First-principles data

compound  system  functional  remark  Fermi level position above the Al0.25Ga0.75N VBM where the stable charge state changes between +1 and 0 [eV]
near-interface Ga dangling bond (3 × N back bonds) with SH added, SiO2 on polar Al0.25Ga0.75N faces  in the Al0.25Ga0.75N layer, 0.6 Å from its metal-polar (0001) boundary with SiO2 (interface 1)  TASK  one site in one model; a lower structure may be missing; the passivant also bonds to other atoms; the passivant doesn't stay bonded at the defect; the defect moves or rebonds away from this site; a nearby site is lower; a lower state of another sort isn't counted; its depth differs with its charge; the same calculation in HSE06 missed its lab check  1.03